Q: What does r²SCAN give for hexagonal Ti$_{5}$Sn$_{3}$ (No. 193)?
A: The mean density of states in a window of roughly ±0.4 eV centred on E$_{F}$ is 0.830 states/eV per atom.

Q: What does GGA-PBEsol give for Ru substituting for Ta (site 1 of 3) in Ta3Nb2C2N3 (P3m1) (1 in 12)?
A: The mean density of states in a window of roughly ±0.4 eV centred on E$_{F}$ is 0.338 states/eV per atom.

Task: estimate the AM05 result for CaPd3Au2 (R-3m).
Answer: mean density of states in a window of roughly ±0.4 eV centred on E$_{F}$ 0.530 states/eV per atom

Task: estimate the LDA result for cubic MgSc$_{3}$O (No. 221).
Answer: mean density of states in a window of roughly ±0.4 eV centred on E$_{F}$ 0.726 states/eV per atom

Task: estimate the HSE06 result for TiRh2Sn (I4/mmm) (remark: doubtful: the average over energy may be far from the value at the Fermi level itself, and can even change the other way).
Answer: mean density of states in a window of roughly ±0.4 eV centred on E$_{F}$ 0.238 states/eV per atom

Task: estimate the r²SCAN result for a Cu dopant on a Ni site (next to 1 Pd and 6 Te) in rhombohedral CoPdNi$_{2}$Te$_{6}$ (No. 146) (1 out of 6) (remark: doubtful: it relaxed to a cell whose proportions differ from the given one's by over 8%).
Answer: mean density of states in a window of roughly ±0.4 eV centred on E$_{F}$ 0.583 states/eV per atom

Q: What does HISS give for a Zn dopant on a Co site in trigonal Mn$_{2}$Fe$_{3}$Co (No. 156) (1 out of 6)?
A: The mean density of states in a window of roughly ±0.4 eV centred on E$_{F}$ is 0.191 states/eV per atom, the DOS spin polarization near E$_{F}$ is -12.79 %, the net spin magnetisation per cell is 103.2 μ_B and the maximum local spin moment is 3.750 μ_B.

Task: estimate the GFN1-xTB (tight binding) result for a neutral W-on-Se antisite (site 1 of 4) in TaW3Se8 (Imm2) (24-atom cell).
Answer: mean density of states in a window of roughly ±0.4 eV centred on E$_{F}$ 0.208 states/eV per atom